With r2SCAN on HSE06 geometries, we obtain for a vacancy–C defect pair (VN–CB) in h-BN (at the measured lattice, charge -1, spin 1/2, about C1 symmetry, nucleus: N with 3 B at 1.42 to 1.63 Å, part of the defect, 2.8 Å from the atom with the most spin) (remark: this charge is never the stable one; in a test radical the isotropic part was over 25% off the all-electron value) an isotropic part of the nitrogen-14 hyperfine tensor of 0.30 MHz and a ¹⁴N anisotropic hyperfine constant b (A∥ = a + 2b) of 0.40 MHz.
Calculations on substitutional Rh on the Si site (RhSi) in beta-Si3N4 (charge -2, spin 3/2, about Cs symmetry, nucleus: N with 2 Si at 1.65 Å and 1 Rh at 2.07 Å, 2.07 Å from the atom with the most spin) with DD-PBE0 on HSE06 geometries yield an isotropic part of the nitrogen-14 hyperfine tensor of 12.2 MHz, a ¹⁴N anisotropic hyperfine constant b (A∥ = a + 2b) of 1.11 MHz, a C_Q(¹⁴N) of -1.76 MHz and a local spin population from Voronoi analysis of 0.136 electrons.
With DFT-HSE06, we obtain for Mn on Ga's site next to interstitial N in wurtzite GaN (P63mc) (charge +1, spin 2, about Cs symmetry, nucleus: N with 1 N at 1.27 Å, 1 Mn at 1.83 Å and 1 Ga at 1.89 Å, part of the defect, 1.83 Å from the atom with the most spin) (remark: a state with opposed spins is lower; not HSE06's ground state) an isotropic part of the nitrogen-14 hyperfine tensor of 4.07 MHz, a ¹⁴N anisotropic hyperfine constant b (A∥ = a + 2b) of 6.26 MHz, a C_Q(¹⁴N) of -1.46 MHz, an EFG asymmetry (V_xx − V_yy)/V_zz of 0.46, a local spin population from Voronoi analysis of 0.360 electrons and a l = 0 projected spin population in the atom's PAW sphere of 0.009 electrons.
Calculations on a vacancy–Sc defect pair (VAl–ScAl) in wurtzite AlN (P63mc) (charge -1, spin 1, about Cs symmetry, nucleus: N with 4 Al at 1.89 to 1.90 Å, 2.91 Å from the atom with the most spin, mean of 2 alike) with DFT-HSE06 yield an isotropic part of the nitrogen-14 hyperfine tensor of 1.77 MHz, a ¹⁴N anisotropic hyperfine constant b (A∥ = a + 2b) of 0.92 MHz, a C_Q(¹⁴N) of -0.04 MHz, a local spin population from Voronoi analysis of 0.030 electrons, a l = 0 projected spin population in the atom's PAW sphere of 0.002 electrons and a N_p↑ − N_p↓ in the atom's PAW sphere of 0.022 electrons.
With r2SCAN on HSE06 geometries, we obtain for N on O's site next to P on Si's site in ZrSiO4 (I41/amd) (charge -1, spin 1/2, about C1 symmetry, nucleus: N with 1 P at 1.56 Å and 2 Zr at 2.11 to 2.21 Å, part of the defect, 4.37 Å from the atom with the most spin) (remark: this charge is never the stable one; in a test radical the isotropic part was over 25% off the all-electron value) an isotropic part of the nitrogen-14 hyperfine tensor of 0.68 MHz and a ¹⁴N anisotropic hyperfine constant b (A∥ = a + 2b) of 0.05 MHz.
With DFT-HSE06, we obtain for N on O's site next to O on N's site in Si2N2O (Cmc21) (charge -1, spin 1/2, about C1 symmetry, nucleus: N with 3 Si at 1.72 to 1.75 Å, 1.75 Å from the atom with the most spin, the higher in isotropic coupling's size of 2 such) (remark: this charge is never the stable one) an isotropic part of the nitrogen-14 hyperfine tensor of 24.8 MHz, a ¹⁴N anisotropic hyperfine constant b (A∥ = a + 2b) of 3.19 MHz, a C_Q(¹⁴N) of -2.14 MHz, an EFG asymmetry (V_xx − V_yy)/V_zz of 0.32, a local spin population from Voronoi analysis of 0.064 electrons and a l = 0 projected spin population in the atom's PAW sphere of 0.008 electrons.
Calculations on a N–Li defect pair (NO–LiMg) in rock-salt MgO (charge +3, spin 1/2, about Cs symmetry, nucleus: N with 2 O at 1.36 Å, 1 Li at 1.86 Å and 3 Mg at 2.34 to 2.46 Å, part of the defect and with the most spin) with r2SCAN on HSE06 geometries (remark: in a test radical the isotropic part was over 25% off the all-electron value) yield an isotropic part of the nitrogen-14 hyperfine tensor of 50.6 MHz and a ¹⁴N anisotropic hyperfine constant b (A∥ = a + 2b) of 38.0 MHz.
Calculations on a vacancy–N defect pair (VAl–NO) in theta-Al2O3 (C2/m) (charge +1, spin 1/2, on the Al site with 4 O at a mean 1.77 Å and the O site with 3 Al at a mean 1.83 Å, about C1 symmetry, nucleus: N with 1 O at 1.20 Å, part of the defect and with the most spin) with DFT-HSE06 yield an isotropic part of the nitrogen-14 hyperfine tensor of 18.0 MHz, a ¹⁴N anisotropic hyperfine constant b (A∥ = a + 2b) of 44.5 MHz, a C_Q(¹⁴N) of 6.90 MHz, an EFG asymmetry (V_xx − V_yy)/V_zz of 0.43, a local spin population from Voronoi analysis of 0.729 electrons and a l = 0 projected spin population in the atom's PAW sphere of 0.015 electrons.
Calculations on a N–N defect pair (NO–NO) in anatase (TiO2) (charge +1, spin 1/2, about Cs symmetry, nucleus: N with 1 N at 1.31 Å and 2 Ti at 1.90 to 1.93 Å, part of the defect, 1.31 Å from the atom with the most spin) with DFT-HSE06 (remark: this charge is never the stable one) yield an isotropic part of the nitrogen-14 hyperfine tensor of 11.3 MHz, a ¹⁴N anisotropic hyperfine constant b (A∥ = a + 2b) of 16.8 MHz, a C_Q(¹⁴N) of -2.79 MHz, an EFG asymmetry (V_xx − V_yy)/V_zz of 0.49, a local spin population from Voronoi analysis of 0.325 electrons and a l = 0 projected spin population in the atom's PAW sphere of 0.008 electrons.